Simulation summary

1. 4H-CSi, Cl replacing C next to the Si vacancy, 4H polytype, charge 0, spin 1/2, on the hexagonal site of C and the quasi-cubic site of Si, about C1 symmetry, nucleus: Cl with 3 Si at 2.26 to 2.28 Å, part of the defect, 3.02 Å from the atom with the most spin: PBEsol on HSE06 geometries (remark: the isotropic part lacks core polarization; in a test radical the isotropic part was over 25% off the all-electron value) ³⁵Cl isotropic hyperfine coupling constant -5.02 MHz, axial part b of the chlorine-35 hyperfine interaction (where A∥ = a + 2b) 0.40 MHz
2. diamond (C), Cl at a substitutional site, charge +2, spin 1/2, about C3v symmetry, nucleus: Cl with 4 C at 1.73 to 2.05 Å, part of the defect, 2.05 Å from the atom with the most spin: PBEsol on HSE06 geometries (remark: the isotropic part lacks core polarization; in a test radical the isotropic part was over 25% off the all-electron value) ³⁵Cl isotropic hyperfine coupling constant 34.9 MHz, axial part b of the chlorine-35 hyperfine interaction (where A∥ = a + 2b) 29.6 MHz